Simulation summary

Within binary-encounter-Bethe (BEB) theory on Hartree-Fock orbitals with an ωB97M-V threshold, gaseous SiEt2 (name: diethylsilicon) (remark: not checked against measurements) is found to have an electron collisional ionisation rate coefficient in a Maxwellian plasma with kT_e = 2 eV of 7.8e-16 m³/s, an electron collisional ionisation rate coefficient in a Maxwellian plasma with kT_e = 3 eV of 4.6e-15 m³/s, an electron collisional ionisation rate coefficient in a Maxwellian plasma with kT_e = 5 eV of 2.5e-14 m³/s and an electron collisional ionisation rate coefficient in a Maxwellian plasma with kT_e = 10 eV of 1.1e-13 m³/s.

gaseous Ta(OMe)4 (name: tetramethoxotantalum) was studied in binary-encounter-Bethe (BEB) theory on Hartree-Fock orbitals with an ωB97M-V threshold (remark: not checked against measurements; Hartree-Fock's electronic state may differ from DFT's), where its electron collisional ionisation rate coefficient in a Maxwellian plasma with kT_e = 2 eV equals 7.1e-16 m³/s, its electron collisional ionisation rate coefficient in a Maxwellian plasma with kT_e = 3 eV equals 4.2e-15 m³/s, its electron collisional ionisation rate coefficient in a Maxwellian plasma with kT_e = 5 eV equals 2.5e-14 m³/s and its electron collisional ionisation rate coefficient in a Maxwellian plasma with kT_e = 10 eV equals 1.3e-13 m³/s.

Within binary-encounter-Bethe (BEB) theory on Hartree-Fock orbitals with an ωB97M-V threshold, gaseous ScCl2I (name: dichloroiodoscandium) (remark: not checked against measurements; Hartree-Fock's electronic state may differ from DFT's) is found to have an electron collisional ionisation rate coefficient in a Maxwellian plasma with kT_e = 2 eV of 4.2e-16 m³/s, an electron collisional ionisation rate coefficient in a Maxwellian plasma with kT_e = 3 eV of 3.6e-15 m³/s, an electron collisional ionisation rate coefficient in a Maxwellian plasma with kT_e = 5 eV of 2.3e-14 m³/s and an electron collisional ionisation rate coefficient in a Maxwellian plasma with kT_e = 10 eV of 1.1e-13 m³/s.

gaseous ZrCl3(OSiMe3) (name: trichloro(trimethylsiloxo)zirconium) was studied in binary-encounter-Bethe (BEB) theory on Hartree-Fock orbitals with an ωB97M-V threshold (remark: not checked against measurements; Hartree-Fock's electronic state may differ from DFT's), where its electron collisional ionisation rate coefficient in a Maxwellian plasma with kT_e = 2 eV equals 3.3e-16 m³/s, its electron collisional ionisation rate coefficient in a Maxwellian plasma with kT_e = 3 eV equals 3.5e-15 m³/s, its electron collisional ionisation rate coefficient in a Maxwellian plasma with kT_e = 5 eV equals 2.7e-14 m³/s and its electron collisional ionisation rate coefficient in a Maxwellian plasma with kT_e = 10 eV equals 1.6e-13 m³/s.

gaseous InCl3(NCMe) (name: (acetonitrile)trichloroindium) was studied in binary-encounter-Bethe (BEB) theory on Hartree-Fock orbitals with an ωB97M-V threshold (remark: not checked against measurements), where its electron collisional ionisation rate coefficient in a Maxwellian plasma with kT_e = 2 eV equals 3.9e-16 m³/s, its electron collisional ionisation rate coefficient in a Maxwellian plasma with kT_e = 3 eV equals 3.6e-15 m³/s, its electron collisional ionisation rate coefficient in a Maxwellian plasma with kT_e = 5 eV equals 2.5e-14 m³/s and its electron collisional ionisation rate coefficient in a Maxwellian plasma with kT_e = 10 eV equals 1.3e-13 m³/s.

Within binary-encounter-Bethe (BEB) theory on Hartree-Fock orbitals with an ωB97M-V threshold, gaseous SnMeBr3 (name: tribromo(methyl)tin) (remark: not checked against measurements) is found to have an electron collisional ionisation rate coefficient in a Maxwellian plasma with kT_e = 2 eV of 4.6e-16 m³/s, an electron collisional ionisation rate coefficient in a Maxwellian plasma with kT_e = 3 eV of 4.1e-15 m³/s, an electron collisional ionisation rate coefficient in a Maxwellian plasma with kT_e = 5 eV of 2.7e-14 m³/s and an electron collisional ionisation rate coefficient in a Maxwellian plasma with kT_e = 10 eV of 1.4e-13 m³/s.

gaseous ZrCp(NMe2)3 (name: (cyclopentadienyl)tris(dimethylamido)zirconium) was studied in binary-encounter-Bethe (BEB) theory on Hartree-Fock orbitals with an ωB97M-V threshold (remark: not checked against measurements; Hartree-Fock's electronic state may differ from DFT's), where its electron collisional ionisation rate coefficient in a Maxwellian plasma with kT_e = 2 eV equals 1.6e-15 m³/s, its electron collisional ionisation rate coefficient in a Maxwellian plasma with kT_e = 3 eV equals 1e-14 m³/s, its electron collisional ionisation rate coefficient in a Maxwellian plasma with kT_e = 5 eV equals 5.5e-14 m³/s and its electron collisional ionisation rate coefficient in a Maxwellian plasma with kT_e = 10 eV equals 2.7e-13 m³/s.

gaseous SeMeBr (name: bromo(methyl)selenium) was studied in binary-encounter-Bethe (BEB) theory on Hartree-Fock orbitals with an ωB97M-V threshold (remark: not checked against measurements), where its electron collisional ionisation rate coefficient in a Maxwellian plasma with kT_e = 2 eV equals 5.2e-16 m³/s, its electron collisional ionisation rate coefficient in a Maxwellian plasma with kT_e = 3 eV equals 3.5e-15 m³/s, its electron collisional ionisation rate coefficient in a Maxwellian plasma with kT_e = 5 eV equals 2e-14 m³/s and its electron collisional ionisation rate coefficient in a Maxwellian plasma with kT_e = 10 eV equals 9.1e-14 m³/s.

Within binary-encounter-Bethe (BEB) theory on Hartree-Fock orbitals with an ωB97M-V threshold, gaseous As(OEt)3 (name: triethoxyarsine) (remark: not checked against measurements) is found to have an electron collisional ionisation rate coefficient in a Maxwellian plasma with kT_e = 2 eV of 3.2e-16 m³/s, an electron collisional ionisation rate coefficient in a Maxwellian plasma with kT_e = 3 eV of 3e-15 m³/s, an electron collisional ionisation rate coefficient in a Maxwellian plasma with kT_e = 5 eV of 2.3e-14 m³/s and an electron collisional ionisation rate coefficient in a Maxwellian plasma with kT_e = 10 eV of 1.4e-13 m³/s.

Within binary-encounter-Bethe (BEB) theory on Hartree-Fock orbitals with an ωB97M-V threshold, gaseous Ir(NMe2)2 (name: bis(dimethylamido)iridium) (remark: not checked against measurements; its ionization threshold is unsure; Hartree-Fock's electronic state may differ from DFT's) is found to have an electron collisional ionisation rate coefficient in a Maxwellian plasma with kT_e = 2 eV of 8.4e-16 m³/s, an electron collisional ionisation rate coefficient in a Maxwellian plasma with kT_e = 3 eV of 5.5e-15 m³/s, an electron collisional ionisation rate coefficient in a Maxwellian plasma with kT_e = 5 eV of 3.1e-14 m³/s and an electron collisional ionisation rate coefficient in a Maxwellian plasma with kT_e = 10 eV of 1.5e-13 m³/s.

Within binary-encounter-Bethe (BEB) theory on Hartree-Fock orbitals with an ωB97M-V threshold, gaseous AlMe2(nPr) (name: dimethyl(propyl)aluminium) (remark: not checked against measurements) is found to have an electron collisional ionisation rate coefficient in a Maxwellian plasma with kT_e = 2 eV of 4e-16 m³/s, an electron collisional ionisation rate coefficient in a Maxwellian plasma with kT_e = 3 eV of 3.3e-15 m³/s, an electron collisional ionisation rate coefficient in a Maxwellian plasma with kT_e = 5 eV of 2.3e-14 m³/s and an electron collisional ionisation rate coefficient in a Maxwellian plasma with kT_e = 10 eV of 1.2e-13 m³/s.

Within binary-encounter-Bethe (BEB) theory on Hartree-Fock orbitals with an ωB97M-V threshold, gaseous OPh (name: phenoxyl radical) (remark: not checked against measurements) is found to have an electron collisional ionisation rate coefficient in a Maxwellian plasma with kT_e = 2 eV of 2.8e-16 m³/s, an electron collisional ionisation rate coefficient in a Maxwellian plasma with kT_e = 3 eV of 2.2e-15 m³/s, an electron collisional ionisation rate coefficient in a Maxwellian plasma with kT_e = 5 eV of 1.4e-14 m³/s and an electron collisional ionisation rate coefficient in a Maxwellian plasma with kT_e = 10 eV of 7.9e-14 m³/s.

Within binary-encounter-Bethe (BEB) theory on Hartree-Fock orbitals with an ωB97M-V threshold, gaseous CFClI2 (name: chlorofluorodiiodomethane) (remark: not checked against measurements) is found to have an electron collisional ionisation rate coefficient in a Maxwellian plasma with kT_e = 2 eV of 5.5e-16 m³/s, an electron collisional ionisation rate coefficient in a Maxwellian plasma with kT_e = 3 eV of 4.2e-15 m³/s, an electron collisional ionisation rate coefficient in a Maxwellian plasma with kT_e = 5 eV of 2.5e-14 m³/s and an electron collisional ionisation rate coefficient in a Maxwellian plasma with kT_e = 10 eV of 1.2e-13 m³/s.

Within binary-encounter-Bethe (BEB) theory on Hartree-Fock orbitals with an ωB97M-V threshold, gaseous BCl2(dmp) (name: dichloro(3-dimethylaminopropyl)borane) (remark: not checked against measurements) is found to have an electron collisional ionisation rate coefficient in a Maxwellian plasma with kT_e = 2 eV of 4.1e-16 m³/s, an electron collisional ionisation rate coefficient in a Maxwellian plasma with kT_e = 3 eV of 3.7e-15 m³/s, an electron collisional ionisation rate coefficient in a Maxwellian plasma with kT_e = 5 eV of 2.6e-14 m³/s and an electron collisional ionisation rate coefficient in a Maxwellian plasma with kT_e = 10 eV of 1.5e-13 m³/s.

gaseous CH (name: methylidyne) was studied in binary-encounter-Bethe (BEB) theory on Hartree-Fock orbitals with an ωB97M-V threshold (remark: not checked against measurements), where its electron collisional ionisation rate coefficient in a Maxwellian plasma with kT_e = 2 eV equals 6.3e-17 m³/s, its electron collisional ionisation rate coefficient in a Maxwellian plasma with kT_e = 3 eV equals 5.5e-16 m³/s, its electron collisional ionisation rate coefficient in a Maxwellian plasma with kT_e = 5 eV equals 3.7e-15 m³/s and its electron collisional ionisation rate coefficient in a Maxwellian plasma with kT_e = 10 eV equals 1.8e-14 m³/s.

gaseous BH(OMe)2 (name: dimethoxyborane) was studied in binary-encounter-Bethe (BEB) theory on Hartree-Fock orbitals with an ωB97M-V threshold (remark: not checked against measurements), where its electron collisional ionisation rate coefficient in a Maxwellian plasma with kT_e = 2 eV equals 1e-16 m³/s, its electron collisional ionisation rate coefficient in a Maxwellian plasma with kT_e = 3 eV equals 1.1e-15 m³/s, its electron collisional ionisation rate coefficient in a Maxwellian plasma with kT_e = 5 eV equals 8.9e-15 m³/s and its electron collisional ionisation rate coefficient in a Maxwellian plasma with kT_e = 10 eV equals 5.7e-14 m³/s.

gaseous CrOCl3 (name: trichlorooxochromium) was studied in binary-encounter-Bethe (BEB) theory on Hartree-Fock orbitals with an ωB97M-V threshold (remark: not checked against measurements; its ionization threshold is unsure; Hartree-Fock's electronic state may differ from DFT's), where its electron collisional ionisation rate coefficient in a Maxwellian plasma with kT_e = 2 eV equals 1.4e-16 m³/s, its electron collisional ionisation rate coefficient in a Maxwellian plasma with kT_e = 3 eV equals 1.6e-15 m³/s, its electron collisional ionisation rate coefficient in a Maxwellian plasma with kT_e = 5 eV equals 1.3e-14 m³/s and its electron collisional ionisation rate coefficient in a Maxwellian plasma with kT_e = 10 eV equals 7.7e-14 m³/s.

Within binary-encounter-Bethe (BEB) theory on Hartree-Fock orbitals with an ωB97M-V threshold, gaseous Co(NH2) (name: amidocobalt) (remark: not checked against measurements; Hartree-Fock's electronic state may differ from DFT's; spin-contaminated) is found to have an electron collisional ionisation rate coefficient in a Maxwellian plasma with kT_e = 2 eV of 6e-16 m³/s, an electron collisional ionisation rate coefficient in a Maxwellian plasma with kT_e = 3 eV of 3.1e-15 m³/s, an electron collisional ionisation rate coefficient in a Maxwellian plasma with kT_e = 5 eV of 1.3e-14 m³/s and an electron collisional ionisation rate coefficient in a Maxwellian plasma with kT_e = 10 eV of 5.2e-14 m³/s.

gaseous Si(GeH3)Cl3 (name: trichloro(germyl)silane) was studied in binary-encounter-Bethe (BEB) theory on Hartree-Fock orbitals with an ωB97M-V threshold (remark: not checked against measurements), where its electron collisional ionisation rate coefficient in a Maxwellian plasma with kT_e = 2 eV equals 2.5e-16 m³/s, its electron collisional ionisation rate coefficient in a Maxwellian plasma with kT_e = 3 eV equals 2.5e-15 m³/s, its electron collisional ionisation rate coefficient in a Maxwellian plasma with kT_e = 5 eV equals 1.9e-14 m³/s and its electron collisional ionisation rate coefficient in a Maxwellian plasma with kT_e = 10 eV equals 1.1e-13 m³/s.

gaseous YH(OMe)2 (name: hydridodimethoxoyttrium) was studied in binary-encounter-Bethe (BEB) theory on Hartree-Fock orbitals with an ωB97M-V threshold (remark: not checked against measurements; Hartree-Fock's electronic state may differ from DFT's), where its electron collisional ionisation rate coefficient in a Maxwellian plasma with kT_e = 2 eV equals 4.5e-16 m³/s, its electron collisional ionisation rate coefficient in a Maxwellian plasma with kT_e = 3 eV equals 3.2e-15 m³/s, its electron collisional ionisation rate coefficient in a Maxwellian plasma with kT_e = 5 eV equals 1.9e-14 m³/s and its electron collisional ionisation rate coefficient in a Maxwellian plasma with kT_e = 10 eV equals 9.4e-14 m³/s.

gaseous Si(SH)3 (name: tris(sulfanyl)silicon) was studied in binary-encounter-Bethe (BEB) theory on Hartree-Fock orbitals with an ωB97M-V threshold (remark: not checked against measurements), where its electron collisional ionisation rate coefficient in a Maxwellian plasma with kT_e = 2 eV equals 7.2e-16 m³/s, its electron collisional ionisation rate coefficient in a Maxwellian plasma with kT_e = 3 eV equals 4.8e-15 m³/s, its electron collisional ionisation rate coefficient in a Maxwellian plasma with kT_e = 5 eV equals 2.7e-14 m³/s and its electron collisional ionisation rate coefficient in a Maxwellian plasma with kT_e = 10 eV equals 1.2e-13 m³/s.

gaseous GaMe(CF3) (name: methyl(trifluoromethyl)gallium) was studied in binary-encounter-Bethe (BEB) theory on Hartree-Fock orbitals with an ωB97M-V threshold (remark: not checked against measurements), where its electron collisional ionisation rate coefficient in a Maxwellian plasma with kT_e = 2 eV equals 2.7e-16 m³/s, its electron collisional ionisation rate coefficient in a Maxwellian plasma with kT_e = 3 eV equals 1.7e-15 m³/s, its electron collisional ionisation rate coefficient in a Maxwellian plasma with kT_e = 5 eV equals 1e-14 m³/s and its electron collisional ionisation rate coefficient in a Maxwellian plasma with kT_e = 10 eV equals 5.5e-14 m³/s.

Within binary-encounter-Bethe (BEB) theory on Hartree-Fock orbitals with an ωB97M-V threshold, gaseous RuH2 (name: ruthenium dihydride) (remark: not checked against measurements; Hartree-Fock's electronic state may differ from DFT's) is found to have an electron collisional ionisation rate coefficient in a Maxwellian plasma with kT_e = 2 eV of 4e-16 m³/s, an electron collisional ionisation rate coefficient in a Maxwellian plasma with kT_e = 3 eV of 2.7e-15 m³/s, an electron collisional ionisation rate coefficient in a Maxwellian plasma with kT_e = 5 eV of 1.4e-14 m³/s and an electron collisional ionisation rate coefficient in a Maxwellian plasma with kT_e = 10 eV of 6.2e-14 m³/s.

gaseous SF2 (name: sulfur difluoride) was studied in binary-encounter-Bethe (BEB) theory on Hartree-Fock orbitals with an ωB97M-V threshold (remark: not checked against measurements), where its electron collisional ionisation rate coefficient in a Maxwellian plasma with kT_e = 2 eV equals 9.3e-17 m³/s, its electron collisional ionisation rate coefficient in a Maxwellian plasma with kT_e = 3 eV equals 7.2e-16 m³/s, its electron collisional ionisation rate coefficient in a Maxwellian plasma with kT_e = 5 eV equals 4.7e-15 m³/s and its electron collisional ionisation rate coefficient in a Maxwellian plasma with kT_e = 10 eV equals 2.6e-14 m³/s.